Computed values

1. pristine copper (111) surface, one impact of a neutral 50 eV Ar atom, normally incident, aimed 0.71 Å from one top-layer Cu atom and 1.90 Å from another, substrate temperature 0 K, depths relative to the highest substrate atom, negative above it: r2SCAN molecular dynamics (remark: one trajectory, not a mean) PE gain (t = 160.7 fs) 21.54 eV
2. rearranged form of amorphous SiO2 with F, one impact of a neutral 35 eV Ar atom, incident along the normal, on a line that passes 0.56 Å from F 1.4 Å below the top and 0.92 Å from Si 2.3 Å below the top, slab at 0 K, depths below the host's highest atom, negative above it: r2SCAN molecular dynamics (remark: the total energy wasn't well conserved; one trajectory, not a mean; a learned potential made the glass) PE gain (t = 37.8 fs) 16.51 eV, PE gain (t = 53.8 fs) 16.62 eV, PE gain (t = 122.9 fs) 21.58 eV, PE gain (t = 211.4 fs) 18.65 eV, PE gain (t = 327.9 fs) 16.35 eV, PE gain (t = 453.9 fs) 14.18 eV